Computed values

Within rev-vdW-DF2+U, Br4 O4 Sc3 V1 (Fmm2, no. 42) (1.5 GPa) is found to have a computed bandgap energy of 2.2 eV.

Within r²SCAN+rVV10, V2Cu3Zn (P4/mmm) is found to have a computed bandgap energy of 0.0 eV.

La3O2S (P-3m1) was studied in HSE12s, where its computed bandgap energy equals 0.0 eV.

Ga1 Li1 S4 Zn2 (I-42m, no. 121) was studied in hybrid DFT (HSE06), where its computed bandgap energy equals 3.7 eV.

Within r²SCAN+rVV10, Sr2NbO4 (I4/mmm) is found to have a computed bandgap energy of 0.0 eV.

Ag1 Al1 In1 La1 (F-43m, no. 216) was studied in BEEF-vdW, where its computed bandgap energy equals 0.0 eV.

Within DFT-PBEsol, InCl (Cmcm) (-0.75% biaxial strain in the (001) plane) is found to have a computed bandgap energy of 0.7 eV.

As2 Hf1 Ni2 (P-3m1, no. 164) was studied in hybrid DFT (HSE06), where its computed bandgap energy equals 0.0 eV.